Computed values

Formula & Space group & Case & Functional & Remark & Result \\
\hline
As1 Ga1 & F-43m & uniaxial strain ε$_{zz}$, z ⊥ (110), ε$_{xx}$ = ε$_{yy}$ = ε$_{xy}$ = 0 & HSE06 on r2SCAN geometries & not checked against measurements & ideal uniaxial strength at zero transverse strain (estimated at the strain where the r2SCAN stress peaks) 15.0 GPa \\
In1 P1 & F-43m & uniaxial strain ε$_{zz}$, z ⊥ (111), ε$_{xx}$ = ε$_{yy}$ = ε$_{xy}$ = 0 & HSE06 on r2SCAN geometries & not checked against measurements & ideal uniaxial strength at zero transverse strain (estimated at the strain where the r2SCAN stress peaks) 12.1 GPa \\
Al2 O3 & R-3c & corundum prototype, 1D strain along the normal to (0001), transverse lattice vectors frozen & HSE06 on r2SCAN geometries & not checked against measurements; in r2SCAN an instability sets in before the peak & ideal uniaxial strength at zero transverse strain (estimated at the strain where the r2SCAN stress peaks) 62.6 GPa \\
Si & Fd-3m & uniaxial strain ε$_{zz}$, z ⊥ (111), ε$_{xx}$ = ε$_{yy}$ = ε$_{xy}$ = 0 & RPBE & not checked against measurements & ideal strength under uniaxial strain (first maximum of the true stress) 18.0 GPa; critical engineering strain ε$_c$ at peak tensile stress 18 % \\
C & Fd-3m & uniaxial strain ε$_{zz}$, z ⊥ (110), ε$_{xx}$ = ε$_{yy}$ = ε$_{xy}$ = 0 & RPBE & not checked against measurements; in r2SCAN an instability sets in before the peak & ideal strength under uniaxial strain (first maximum of the true stress) 108.9 GPa; critical engineering strain ε$_c$ at peak tensile stress 24 % \\
Si3N4 & P63/m & β-Si3N4-type structure, in uniaxial strain normal to (0001), lateral lattice held & RPBE & not checked against measurements & ideal strength under uniaxial strain (first maximum of the true stress) 54.1 GPa; critical engineering strain ε$_c$ at peak tensile stress 27 % \\
TiN & Fm-3m & in uniaxial strain normal to (100), lateral lattice held & r2SCAN & not checked against measurements; in r2SCAN an instability sets in before the peak & ideal strength under uniaxial strain (first maximum of the true stress) 37.5 GPa; critical engineering strain ε$_c$ at peak tensile stress 15 %; ideal-strength-to-longitudinal-modulus ratio (σ$_{ideal}$/M) 0.060 \\
TiSi2 & Fddd & C54 structure, axes b < a < c, in uniaxial strain normal to (001), lateral lattice held & PBEsol & not checked against measurements; in r2SCAN an instability sets in before the peak & ideal strength under uniaxial strain (first maximum of the true stress) 32.2 GPa; critical engineering strain ε$_c$ at peak tensile stress 24 % \\
Al1 Ru1 & Pm-3m & uniaxial strain ε$_{zz}$, z ⊥ (100), ε$_{xx}$ = ε$_{yy}$ = ε$_{xy}$ = 0 & RPBE & not checked against measurements; the structure may change to another form before the highest stress; the functionals may not fail in the same way; in r2SCAN an instability sets in before the peak & ideal strength under uniaxial strain (first maximum of the true stress) 34.9 GPa; critical engineering strain ε$_c$ at peak tensile stress 54 % \\
WSi2 & I4/mmm & C11b structure, in uniaxial strain normal to (001), lateral lattice held & PBEsol & not checked against measurements; in r2SCAN an instability sets in before the peak & ideal strength under uniaxial strain (first maximum of the true stress) 38.3 GPa; critical engineering strain ε$_c$ at peak tensile stress 18 % \\
Rh & Fm-3m & uniaxial strain ε$_{zz}$, z ⊥ (100), ε$_{xx}$ = ε$_{yy}$ = ε$_{xy}$ = 0 & r2SCAN & not checked against measurements; run without spin, though a magnetic state lies lower at the highest stress; in r2SCAN an instability sets in before the peak & ideal strength under uniaxial strain (first maximum of the true stress) 42.4 GPa; critical engineering strain ε$_c$ at peak tensile stress 24 %; ideal-strength-to-longitudinal-modulus ratio (σ$_{ideal}$/M) 0.094 \\
Ta & Im-3m & uniaxial strain ε$_{zz}$, z ⊥ (111), ε$_{xx}$ = ε$_{yy}$ = ε$_{xy}$ = 0 & r2SCAN & not checked against measurements; in r2SCAN an instability sets in before the peak & ideal strength under uniaxial strain (first maximum of the true stress) 36.7 GPa; critical engineering strain ε$_c$ at peak tensile stress 42 %; ideal-strength-to-longitudinal-modulus ratio (σ$_{ideal}$/M) 0.122 \\